{"formula": "one adsorbed Co atom on an Ag(110) substrate", "xc": "r2SCAN+rVV10", "distance to the nearest Ag atom (at the easiest hop's saddle) [Å]": 2.52, "height above the clean surface's outermost atom (at the easiest hop's saddle) [Å]": 0.94, "Bader charge (at the easiest hop's saddle) [e]": 0.22, "magnitude of its Hirshfeld spin moment (at the easiest hop's saddle) [μB]": 2.11}